{"compound": "AlSBr", "space_group": "P21/m, No. 11", "system": "same cell size and shape as AlSCl", "method": "DD-RSH-CAM", "calculated band gap [eV]": 4.8}
{"compound": "AgAlPbS4", "space_group": "C2, No. 5", "method": "r²SCAN", "calculated band gap [eV]": 0.2}
{"compound": "Fe2Ga2O5", "space_group": "P-3m1", "system": "spins alternating (11-20) planes", "method": "HSE", "remark": "doubtful: it includes the strain energy of another functional's geometry", "energy relative to the ferromagnetic start [meV per Fe atom]": 44.38}
{"compound": "Ta3WAl12", "space_group": "Immm", "system": "+2% biaxial strain in the (001) plane", "method": "EAM (force field)", "volume [Å³ per atom]": 17}
{"compound": "Hf4Ni3Au", "space_group": "Pm, No. 6", "method": "HSE", "volume [Å³ per atom]": 17}
{"compound": "Ru9Ni", "space_group": "P-6m2, No. 187", "system": "biaxial ε_∥ = -1.2%, (0001) plane", "method": "PET-OMat-S (machine-learned potential)", "energy relative to the unstrained cell [meV/atom]": 7.293, "mean in-plane stress, positive in tension [GPa]": -7.404}
{"compound": "CaCu2In", "space_group": "R-3m", "method": "LDA", "lowest optical phonon at the zone centre (negative if imaginary) [cm⁻¹]": 59.88}
{"compound": "ZnSnGePAs", "space_group": "P1, No. 1", "method": "GGA-PBEsol", "density of states within about 0.2 eV of the Fermi level [states/eV per atom]": 0.044}